{"compound": "HfZr9In2", "space_group": "#123", "method": "r2SCAN meta-GGA", "calculated energy band gap [eV]": 0.00}